| Crystal | Symmetry | System | Functional | Electron affinity χ [eV] |
|---|---|---|---|---|
| Pb4ZrTi3O12 (100) | I4mm | terminated by half a plane of Pb4O4, with ZrTi3O8 beneath, from the bulk band edges | HSE06 | 2.39 |
| BaBi2S4 | Cmcm | (100) surface, ending in BaBi2S4 over BaBi2S4, from the bulk band edges | r2SCAN+rVV10 | 3.91 |
| AgIrF6 (01-12) | R-3 | F-terminated, with 2 F beneath, from the bulk band edges | HSE06 | 7.08 |
| Sr3CaCu4O8 | Pmmm | (001) surface, ending in SrO over CuO, SrO, CuO and CaO, from the bulk band edges | HSE06 | 1.54 |